DFT results

According to GGA-PBEsol, the band of the bend of GeH bonded to two Ge (one mode per cell) at the reacting site after the step GeH3* → GeH* + H2(g) (at two bonded surface atoms (Ge-GeH3 and Ge-H)) on Si(110) with adsorbed H covering the rest of the surface (1.3 nm² cell) (remark: not checked against measurements; the product may have lower forms) has an integrated IR absorption intensity per cell, polarised along the surface normal of 2.1 km/mol.